SnI2 (Pmmn) by HSE06 hybrid DFT -> theoretical band-gap energy 1.78 eV [experimental value: SnI2 (C2/m): band gap 2.4 eV]
triclinic K2PbO2 (P-1) by r2SCAN+rVV10 -> theoretical band-gap energy 2.17 eV
Bi2SnSe4 (R3m) by r2SCAN meta-GGA -> theoretical band-gap energy 0.12 eV
trigonal Si2HI (P3m1) by HSE06 hybrid DFT -> theoretical band-gap energy 1.85 eV
Ac3GaO6 (R-3), no spin by r2SCAN meta-GGA -> theoretical band-gap energy 3.43 eV
defect chalcopyrite ZnGa2S4 (I-4) by HSE06 hybrid DFT -> theoretical band-gap energy 3.60 eV
orthorhombic PrPt (Cmcm) by r2SCAN+rVV10 (remark: 4f levels left out) -> theoretical band-gap energy 0.00 eV
Ca3In2N4 (Pnnm) by HSE06 hybrid DFT -> theoretical band-gap energy 1.66 eV
wurtzite-stannite Cu2HgSiS4 by HSE06 hybrid DFT -> theoretical band-gap energy 1.68 eV
cubic NaAg3S2 (Fd-3m) by r2SCAN meta-GGA -> theoretical band-gap energy 1.44 eV
Ga2SiAs2 (Imm2) by r2SCAN meta-GGA -> theoretical band-gap energy 1.27 eV
monoclinic ZrTiNi2P2 (P2_1/m) by r2SCAN meta-GGA -> theoretical band-gap energy 0.00 eV
CaAuCl3 (P2/m) by PBE0 -> theoretical band-gap energy 5.61 eV
Cd3W4Se8Br6 (P312) by r2SCAN+rVV10 -> theoretical band-gap energy 1.58 eV
orthorhombic Ca3MgSi2 (Pmc2_1) by r2SCAN+rVV10 -> theoretical band-gap energy 0.25 eV
LuHS (P63/mmc) by HSE06 hybrid DFT -> theoretical band-gap energy 2.83 eV